Computed values

* Ni₅Ga₂Sb in I4/mmm: r²SCAN+SOC DOS within ~0.4 eV of E_F 0.508 states/eV per atom
* BaCu₂GaS₄ in I4̄2m, (100) surface, 9.5 Å film: DFT (r2SCAN) nearest-neighbor distance averaged over all atoms 2.355 Å, minimum atomic pair distance r_min 2.196 Å